compound & space group & system & functional & work function [eV] \\
\hline
YNi2In & P63/mmc & (10-10) surface, 3.8 Å film & r2SCAN & 3.15 \\
Hf$_2$GaN & P6$_3$/mmc, hexagonal & (10$\bar{1}$0) facet, d$_{slab}$ = 13.8 Å & r2SCAN & 4.01 \\
Y$_6$In$_2$N & Fm$\bar{3}$m, cubic & (111) facet, d$_{slab}$ = 16.6 Å & r2SCAN & 3.57 \\
CaYRh4Sn2 & P-6m2 & (11-20) surface, 8.9 Å film & r2SCAN & 3.94 \\
MoPAs & C2/m & (110) surface, 8.9 Å film & r2SCAN & 4.81 \\
TiRu$_3$Al$_2$ & Cmmm, orthorhombic & (010) facet, d$_{slab}$ = 12.7 Å & PBEsol & 4.76 \\
Y3Ni2Si2 & Immm & (010) surface, 4.1 Å film & r2SCAN & 3.34 \\
Pt$_5$Zn$_2$Al & Pbam, orthorhombic & (100) facet, d$_{slab}$ = 10.8 Å & r2SCAN & 4.93 \\
Ti$_2$Te$_3$ & C2/m, monoclinic & (100) facet, d$_{slab}$ = 12.0 Å & PBEsol & 4.47 \\
Nb$_4$InB$_2$P & P$\bar{6}$m2, hexagonal & (11$\bar{2}$0) facet, d$_{slab}$ = 6.5 Å & r2SCAN & 3.80 \\
Nb$_2$GaC & R$\bar{3}$m, rhombohedral & (11$\bar{2}$0) facet, d$_{slab}$ = 9.4 Å & r2SCAN+D3(BJ)-ATM & 3.58 \\
Ru4IrNiAl4 (110) & P4mm, no. 99 & thickness t = 8.3 Å & MS-PBEl & 4.82 \\